V_In defect in the interface region of a-Al$_{2}$O$_{3}$ on a-In$_{3}$GaZn$_{2}$O$_{8}$, within non-crystalline In$_{3}$GaZn$_{2}$O$_{8}$, 2.3 Å from interface no. 1
functional: DFT-HSE06
remark: one site in one model; the glass itself may hold the carrier; includes a wider rearrangement of the stack; this method missed its lab check
E(0/-1) − E$_{V}$, with E$_{V}$ of amorphous In$_{3}$GaZn$_{2}$O$_{8}$: 1.57 eV
E(-1/-3) − E$_{V}$, with E$_{V}$ of amorphous In$_{3}$GaZn$_{2}$O$_{8}$: 2.00 eV

Si, substitutional Cu impurity, charge +1, spin 1, about C3v symmetry, nucleus: Si with 4 Si at 2.35 to 2.36 Å, 3.85 Å from the atom with the most spin, mean of 6 alike
functional: PBEsol on HSE06 geometries
remark: the ground state is unsure; the isotropic part lacks core polarization
isotropic ²⁹Si hyperfine parameter A$_{iso}$: -3.62 MHz
b(²⁹Si) (A∥ = a + 2b): -1.93 MHz

clean Ru(0001) single-crystal surface, ordered monolayer of the thiol C2H6S (R-SH → RS* + ½ H2, R = ethyl), 4.54 × 10¹⁴ molecules/cm², 2 per cell
functional: rev-vdW-DF2
remark: this kind of calculation missed its lab check; such changes were mostly too negative
work function shift relative to the uncoated surface: -2.38 eV

5-layer WS$_{2}$ with AbA BaB AbA BaB AbA stacking, stacking sequence read from the bottom up, capital letters denote anions
functional: r²SCAN+rVV10
remark: not checked against measurements
interlayer binding energy per interface: 22.73 meV/Å^2
dipole potential step (upper vacuum relative to lower vacuum): 0.0 mV
out-of-plane dipole moment per unit area P_2D (positive upward): 0.000 pC/m

interstitial molecular H$_{2}$ in amorphous indium zinc oxide (In:Zn = 5:1), void-adjacent site average
functional: r²SCAN + transition-state theory
remark: a learned potential made the glass; not checked against measurements
log10 rate constant (s⁻¹) for the lowest-barrier conversion of H$_{2}$ into one metal-bound H and a hydroxyl, q = 0, T = 100 °C: 4.2
log10 rate constant (s⁻¹) for the lowest-barrier conversion of H$_{2}$ into one metal-bound H and a hydroxyl, q = 0, T = 250 °C: 6.6
log10 rate constant (s⁻¹) for the lowest-barrier conversion of H$_{2}$ into one metal-bound H and a hydroxyl, q = 0, T = 400 °C: 7.9

isolated slab with 5 metal-atom layers built from bulk P21/c ZrO$_{2}$ in the ($\bar{1}$11) orientation, H$_{2}$O coverage of 6 per 44 Å² on each side
functional: r²SCAN+rVV10
remark: the same calculation in HSE06 missed its lab check; some molecules are loosely bound and turn easily; sensitive to the arrangement of H; the k-mesh can miss a band edge
bulk-referenced ionization potential (average of the two surfaces): 6.29 eV

amorphous Si$_{36}$N$_{22}$C$_{28}$H$_{54}$ (SiCN:H, [H] = 39 at.%), reaction Si-H + NH3 → Si-NH2 + H2 of one molecule with one Si-H bond, at one 1.47 Å bond picked as typical, with the attacked Si bonded to 1 H and 3 N, and the leaving H to 1 Si, at the transition state
functional: r²SCAN+rVV10
remark: the glass is a bond-switching model
imaginary frequency ω$_{i}$ of the unstable mode in an otherwise rigid glass: 1324 cm-1
Si–H distance (attacked atom to leaving atom): 1.88 Å
distance of the molecule's nitrogen atom from the attacked silicon atom: 1.89 Å
r(N_mol···H_transferred): 1.34 Å
separation between the leaving and transferred hydrogen atoms: 0.99 Å

GaN, Ga antisite on the N site, charge +2, spin 1, about C3v symmetry, nucleus: Ga with 4 Ga at 2.37 to 2.59 Å, part of the defect and with the most spin
functional: r²SCAN on HSE06 geometries
nuclear quadrupole coupling constant (NQCC) of gallium-69: 94.8 MHz
net spin within the atom's Voronoi cell: 0.724 electrons

gaseous VOBr2, name: dibromooxovanadium
functional: ωB97M-V//ωB97X-D3(BJ)
remark: not checked against measurements; unsure, as CCSD(T) disagrees
AIE: 9.87 eV
anion vertical detachment energy: 3.49 eV

amorphous In-Ga-Zn-O (In:Ga:Zn = 1:1:2), Zn atom (bonded to 4 O at 1.97 to 2.09 Å), defect-free, melt-quenched sample 2
functional: DFT-r2SCAN
remark: such values missed their lab check; a learned potential made the glass
⁶⁷Zn NMR quadrupolar coupling parameter C_Q: -20.1 MHz
quadrupolar asymmetry parameter η$_{Q}$: 0.68

aqueous reaction Si(NH$_{2}$)F$_{2}$-N(SiH$_{3}$)$_{2}$ + HF + H$_{3}$O⁺ (Si–N cleavage, silicon nitride cluster model), 3 extra explicit H2O, [preassociated etchant] = 1 M, associative mechanism
functional: r²SCAN-D4/SMD//B3LYP-D4
remark: this method missed its lab check; probably overstates the barrier, as another protonated group would leave first; ωB97M-V's Si-N barriers are far below those from measured etch rates
ΔG‡(25 °C, largest rise from reactants or any earlier minimum): 30.2 kJ/mol
log₁₀(k$_{TST}$/s⁻¹) per bond (25 °C, [preassociated etchant] = 1 M): 7.5

3C-SiC [F$\bar{4}$3m, no. 216], Pd-for-Si substitution, charge state +2, free-carrier scattering neglected
functional: HSE06 (partly with r²SCAN force constants) + T-matrix and Boltzmann transport
remark: the same calculation in r2SCAN missed its lab check on dopants that give free carriers; the defect's scattering is probably a little low; may not be converged in the phonon mesh; rough, as it's largely extrapolated to long waves; from a small supercell, whose images affect the defect strongly
κ$_{L}$ at room temperature with 1 × 10²¹ defects/cm³: 69.3 W/(m K)

(0001)-oriented α-Al$_{2}$O$_{3}$ with a hydroxylated surface, 15.3 bridge-bonded OH per nm², reaction O-H* + CoCp2 → O-Co(C5H5)* + CpH (first ligand exchange), 1.37 nm² surface cell
functional: RPBE//r²SCAN+rVV10
remark: not checked against measurements; includes a rearrangement after desorption; its electronic state is in doubt
desorption energy of the gas-phase product: -1.43 eV

wurtzite-structure AlN with 8.33% of its cation sites occupied by In, (0001) film, +2% biaxial strain, Al$_{44}$In$_{4}$N$_{48}$ SQS cell, homogeneous polarization switching via the h-BN-like structure
functional: HSE06 on r²SCAN+rVV10 geometries
calculated E$_{gap}$ (at the transition state): 4.13 eV

bare RuAl(110), surface Ru atom (bonded to 6 Al and 4 Ru, and to C and O of the adsorbate; 0.1 Å above the adsorbate-free surface's top heavy atom; one of 2 alike) beside intact adsorbed Co(CO)3(NO), coverage 1.00 per nm²
functional: r²SCAN on r²SCAN+rVV10 geometries
remark: at best metastable, as a reacted form is lower
ground-state q$_{Bader}$(Ru): -1.47 e
Bader charge of Ru with the core hole (hole charge included): -1.34 e
peak-to-peak variation of the initial-state ruthenium 3d5/2 shift among like atoms: 0.08 eV

Ni/Si-terminated NiSi(111) with H in a subsurface interstitial position, axes b < a < c, 1.3 H atoms/nm², most stable site up to 2.15 Å deep
functional: rev-vdW-DF2
lowest of the three vibrational frequencies of H (host atoms fixed): 704 cm-1
middle of the three vibrational frequencies of H (host atoms fixed): 827 cm-1
frequency ν of the stiffest of the three localized H modes with the host held fixed: 1466 cm-1